DFT results

Ti7TaC4 (space group R3m), Nb substituting for Ta, 1 in 4; DFT-HSE06; density of states within about 0.4 eV of the Fermi level: 0.359 states/eV per atom
half-Heusler RuZrSb, Pb-on-Sb substitution (PbSb), 1 in every 8 substituted; SG4; substitution energy: 1.68 eV